Computed values

Formula  Space group  Theory  Result
C$_{24}$H$_{30}$Cd$_2$N$_2$O$_{10}$  P$\bar{1}$  r2SCAN+rVV10  field gradient Vzz (N) -6.92 ×10²¹ V/m²; field gradient's asymmetry (N) 0.39; quadrupole coupling size (N) 3.42 MHz; highest NQR line (N) 2.90 MHz; field gradient Vzz (Cd) -5.85 ×10²¹ V/m²; field gradient's asymmetry (Cd) 0.43
NiMn2Se4  C2/m  hybrid DFT (HSE06)  calculated gap of one spin 2.00 eV
Ag2 Ca2 Sn2 Sr1  R$\bar{3}$m  DFT (r2SCAN)  colour CIELAB (L*) 78; colour CIELAB (a*) -4; colour CIELAB (b*) 2; colour CIELAB (C*) 5
Br2 F8 Mn1  P$\bar{1}$  r2SCAN+rVV10  site moments (Mn) 3.11 μB; site moments (Br) 0.09 μB
Y2Co3Ru  R-3m  DFT (r2SCAN)  colour CIELAB (L*) 81; colour CIELAB (a*) -2; colour CIELAB (b*) 0.00; colour CIELAB (C*) 2
Ag1 Cr2 Cu1 O4  P$\bar{6}$m2  r2SCAN+U  electrons per atom (filled shells, Ag 4d) 9.7; band centre from the valence band top (filled shells, Ag 4d) -4.11 eV; electrons per atom (filled shells, Cu 3d) 9.6; band centre from the valence band top (filled shells, Cu 3d) -1.53 eV; electrons per atom (filled shells, Cr 3d) 4.1; band centre from the valence band top (filled shells, Cr 3d) -2.94 eV
LaCu3  Pmmn  DFT (r2SCAN)  interband ε2 (0.5 eV) 79; interband ε2 (0.75 eV) 69; interband ε2 (1 eV) 49; interband ε2 (1.25 eV) 33; interband ε2 (1.5 eV) 24; interband ε2 (2 eV) 12
Ag2 B1 Ba1 Se4  I$\bar{4}$2m  DFT (r2SCAN)  plasma frequency 2.28 eV; rms Fermi velocity 3.06 ×10⁵ m/s; resistivity times mean free path 32.3 ×10⁻¹⁶ Ω m²; lowest plasma frequency 2.24 eV; highest plasma frequency 2.30 eV; resistivity times mean free path along best axis 31.7 ×10⁻¹⁶ Ω m²
C$_{12}$H$_{16}$CuN$_4$O$_4$  P2$_1$/c  r2SCAN+rVV10  effective density of valence states at 300 K 2.7e+20 per cm³; distance to the next valence band of its spin 0.00 eV; distance to the valence top of the other spin 0.33 eV
ordered Rb$_{1.5}$Na$_{0.5}$CO$_3$  P$\bar{3}$m1  DFT (r2SCAN)  field gradient Vzz (O) -12.9 ×10²¹ V/m²; field gradient's asymmetry (O) 0.90; quadrupole coupling size (O) 7.96 MHz; highest NQR line (O) 2.14 MHz
Ba1 Ca2  Immm  DFT (r2SCAN)  resistivity times mean free path along worst axis 39.7 ×10⁻¹⁶ Ω m²
Ge4 Pd3 Sr2 Zn1  P$\bar{4}$m2  DFT (r2SCAN)  volume 20 Å³/atom
As1 Mo1 O5  P4/n  r2SCAN+U+rVV10  electron effective mass 5.70 m_e
C$_{10}$H$_{16}$CaCuO$_{10}$  P$\bar{1}$  r2SCAN+rVV10 shifted to the HSE06 gap  refractive index at 589 nm (perpendicular to the bc plane) 1.50; refractive index at 589 nm (at 39° from c) 1.61; refractive index at 589 nm (at 50° from b) 1.70
C$_{20}$H$_{36}$N$_4$O$_4$P$_2$S$_4$  P$\bar{1}$  r2SCAN+rVV10  field gradient Vzz (P) -4.72 ×10²¹ V/m²; field gradient's asymmetry (P) 0.13
Mg3PdAl3Sn2  P-62m  DFT (r2SCAN)  quadrupole coupling size (Pd) 34.0 MHz; highest NQR line (Pd) 10.2 MHz; field gradient Vzz (Al) -1.57 ×10²¹ V/m²; field gradient's asymmetry (Al) 0.48; quadrupole coupling size (Al) 5.55 MHz; highest NQR line (Al) 1.60 MHz